Calculated properties

GaAl2Zn3Au3Ta3 (space group No. 2); optB88-vdW; density of states N(E) averaged over approximately E_F ± 0.4 eV: 0.410 states/eV per atom
Al3Sb2As (space group No. 63), -1.2% uniaxial strain along [001]; DFT-HSE06; density of states N(E) averaged over approximately E_F ± 0.4 eV: 0.228 states/eV per atom
Sc4SbS2 (space group No. 63), -4.5% biaxial strain in the (001) plane, other dimensions held; DFT-HSE06; density of states N(E) averaged over approximately E_F ± 0.4 eV: 0.365 states/eV per atom; elastic strain energy: 59.58 meV per atom; avg. in-plane stress (+ = tension): -11.61 GPa
Mo6Al7 (space group R-3m); DFT (LDA); density of states N(E) averaged over approximately E_F ± 0.4 eV: 0.574 states/eV per atom
triclinic CuWO4 (space group P-1), +3% uniaxial strain along [001]; rSCAN; density of states N(E) averaged over approximately E_F ± 0.4 eV: 0.333 states/eV per atom
PdSiTe (space group No. 29); DFT-PBEsol (remark: doubtful: the average over energy may be far from the value at the Fermi level itself, and can even change the other way); density of states N(E) averaged over approximately E_F ± 0.4 eV: 0.204 states/eV per atom
VAg3Se4 (space group No. 44); DFT-PBEsol; density of states N(E) averaged over approximately E_F ± 0.4 eV: 0.330 states/eV per atom; degree of spin polarisation around E_F: -6.35 %; largest atomic spin magnetic moment: 0.551 Bohr magnetons; total energy with respect to the P-43m-ordered phase: 91.89 meV per atom
TaW3Se8 (space group P-6m2), +1% uniaxial strain along [11-20]; MVS; density of states N(E) averaged over approximately E_F ± 0.4 eV: 0.187 states/eV per atom
Al4SnFe7 (space group No. 164), on the lattice of Fe7GaAl4; DFT-HSE06; density of states N(E) averaged over approximately E_F ± 0.4 eV: 0.289 states/eV per atom; degree of spin polarisation around E_F: -40.25 %; largest atomic spin magnetic moment: 2.977 Bohr magnetons
PtTaGe (space group No. 62); optB88-vdW; density of states N(E) averaged over approximately E_F ± 0.4 eV: 0.528 states/eV per atom
CGe13Si2 (space group No. 156), +2% biaxial strain in the (0001) plane; DFT-PBEsol; density of states N(E) averaged over approximately E_F ± 0.4 eV: 0.094 states/eV per atom; elastic strain energy: 9.090 meV per atom; avg. in-plane stress (+ = tension): 3.400 GPa
InPd2Pt3 (space group No. 70), at 2.5 GPa; DFT-r2SCAN; density of states N(E) averaged over approximately E_F ± 0.4 eV: 0.786 states/eV per atom
CuCo2VZr2 (space group No. 11); DFT (LDA); density of states N(E) averaged over approximately E_F ± 0.4 eV: 1.139 states/eV per atom
triiron boride (space group No. 62), +1% uniaxial strain along [001]; DFT-PBEsol; density of states N(E) averaged over approximately E_F ± 0.4 eV: 1.014 states/eV per atom; degree of spin polarisation around E_F: 10.32 %; largest atomic spin magnetic moment: 2.076 Bohr magnetons; elastic strain energy: 0.793 meV per atom; uniaxial stress (tension positive): 2.578 GPa
PtSnTi2Se8 (space group No. 10); optB88-vdW; density of states N(E) averaged over approximately E_F ± 0.4 eV: 0.365 states/eV per atom
Zr27O49 (space group No. 156), +1.6% biaxial strain in the (11-20) plane, other dimensions held; optPBE-vdW (remark: doubtful: the cells may differ in a second way, such as a distortion that only some of them made, so their differences needn't come from the stated change); density of states N(E) averaged over approximately E_F ± 0.4 eV: 0.173 states/eV per atom